DFT results

Zr2Ni2Ge (space group C2/c) by DFT (r2SCAN) -> reflectance (450 nm) 46 %, reflectance (550 nm) 49 %, reflectance (633 nm) 55 %, reflectance (650 nm) 56 %
tantalum niobium ruthenium boride (TaNb₂Ru₅B₂) (space group #127) by DFT (r2SCAN) -> reflectance (450 nm) 57 %, reflectance (550 nm) 58 %, reflectance (633 nm) 56 %, reflectance (650 nm) 56 %
yttrium gallium antimonide (YGa₂Sb) (space group #123) by DFT (r2SCAN) -> reflectance (450 nm) 69 %, reflectance (550 nm) 73 %, reflectance (633 nm) 71 %, reflectance (650 nm) 71 %
Ba-Ni-Zn compound BaNi₂Zn₉ (space group #141) by DFT (r2SCAN) -> reflectance (450 nm) 60 %, reflectance (550 nm) 61 %, reflectance (633 nm) 60 %, reflectance (650 nm) 60 %
La-Mg-Cu-Zn compound La₂MgCu₃Zn₄ (space group #115) by DFT (r2SCAN) -> reflectance (450 nm) 58 %, reflectance (550 nm) 61 %, reflectance (633 nm) 61 %, reflectance (650 nm) 62 %
RhAl6 (space group Cmcm) by DFT (r2SCAN) -> reflectance (450 nm) 70 %, reflectance (550 nm) 69 %, reflectance (633 nm) 69 %, reflectance (650 nm) 68 %
Ca-Pd-Zn compound CaPd₂Zn (space group #166) by DFT (r2SCAN) -> reflectance (450 nm) 46 %, reflectance (550 nm) 49 %, reflectance (633 nm) 51 %, reflectance (650 nm) 52 %
strontium platinum boride (Sr₂Pt₅B₄) (space group #12) by DFT (r2SCAN) -> reflectance (450 nm) 46 %, reflectance (550 nm) 48 %, reflectance (633 nm) 47 %, reflectance (650 nm) 47 %